Calculated properties

Task: estimate the HSE06 result for an O vacancy with added S near the interface of orthorhombic Hf0.5Zr0.5O2(100) on amorphous SiO2 (0.3 Å into the orthorhombic Hf0.5Zr0.5O2 from interface 1) (remark: one site in one model; a metastable level; the defect moves or rebonds away from this site; includes a wider rearrangement of the stack; its depth differs with its charge; this method missed its lab check).
Answer: trap level E$_{t}$(+4/+3) referenced to E$_{V}$ of orthorhombic Hf$_{0.5}$Zr$_{0.5}$O$_{2}$ 3.52 eV